Computed values

Compound	Symmetry	System	Theory	Remark	Enthalpy of formation [eV atom⁻¹]	experiment
MoWS4	P-6m2, no. 187	-	rev-vdW-DF2	-	-1.00	-
double perovskite cesium silver indium bromide	-	-	SevenNet-0+D3(BJ) (machine-learned potential)	-	-1.40	-
Sn2GeTe3	P-3m1	-	DFT-PBE	-	-0.21	-
Pb2SnTiO6	P4/mmm, no. 123	-	DFT-r2SCAN	-	-2.07	-
Cu2OF2	C2/m, no. 12	-	SevenNet-0 (machine-learned potential)	doubtful: it includes the strain energy of another functional's geometry	-1.08	-
K4Na2Mn2O7	P2_1/c, no. 14	-	PBE+U	-	-1.74	-
WMoSe4	-	sheet	DFT-PBE	-	-0.53	-
rock-salt tin telluride	Fm-3m, no. 225	-	PET-MAD-S 1.6 (machine-learned potential)	-	-0.28	formation enthalpy = -14.5 kcal/mol (298 K)